With PBEsol, we obtain for a cluster of 2 Mg atoms on the clean Ti termination of TiN(111) (most stable of the structures adsorbed flat) (remark: the slab's magnetism may be an artefact) a shortest Mg-Mg distance in the cluster of 3.29 Å, a shortest adsorbate–Ti(surface) distance of 2.82 Å, a Hirshfeld-partitioned net spin moment on the supported cluster of 0.0 μB and a cluster–substrate binding energy excluding the relaxation of the detached cluster (positive = bound) of 4.10 eV.